First-principles data

formula  space group  functional  result
K₃DyY₂Se₆  C2/m, no. 12  r²SCAN+rVV10  nearest neighbours (Dy–Se) 2.87 Å; nearest neighbours (Y–Se) 2.88 Å; nearest neighbours (K–Se) 3.27 Å
SrYMgIn  F-43m  r²SCAN  nearest neighbours (Sr–Mg) 3.39 Å; nearest neighbours (Y–In) 3.39 Å
MnPd₉Zn₂  P4/mmm, no. 123  r²SCAN  nearest neighbours (Pd–Zn) 2.72 Å; nearest neighbours (Pd–Pd) 2.73 Å; nearest neighbours (Mn–Pd) 2.74 Å
HfNiSi₂  Immm, no. 71  r²SCAN  nearest neighbours (Si–Si) 2.30 Å; nearest neighbours (Ni–Si) 2.32 Å; nearest neighbours (Hf–Si) 2.65 Å